DFT results

| crystal | symmetry | functional | Debye temperature ΘD from the average sound velocity [K] |
|---|---|---|---|
| Ag2O3SSiZn | Pc | MACE-MPA-0+D3(BJ) (machine-learned potential) | 242.6 |
| AlGa2InO6 | R3 | MACE-MPA-0 (machine-learned potential) | 564.8 |
| SnWO5 | Pmc21 | LDA | 460.8 |
| BaHfO6SrTi | Pmmm | MACE-MPA-0+D3(BJ) (machine-learned potential) | 540.3 |
| L12 Au3Pt | Pm-3m | EAM (force field) | 167.1 |
| Ca6Ge2OS | C2/m | LDA | 321.6 |
| CuNiTe2 | P-3m1 | PBE | 233.8 |
| SnSiO4 | Pc | PBEsol | 256.6 |
| L10 CuNi | P4/mmm | MEAM (force field) | 418.8 |
| Ge7Si3 | Imm2 | GFN1-xTB (tight binding) | 346.3 |
| PdPt3 | Pm-3m | PBEsol | 263.7 |
| BaF7HPb3 | Amm2 | SevenNet-0 (machine-learned potential) | 213.3 |
| AsO8PY2 | I-4m2 | MACE-MPA-0+D3(BJ) (machine-learned potential) | 511.7 |
| MgSe4Sr3 | Pm-3m | PET-OMAD-S (machine-learned potential) | 272.2 |
| HfN2Zr | Pmmn | PBEsol | 576.6 |
| AlInS3 | R32 | PBE | 358.5 |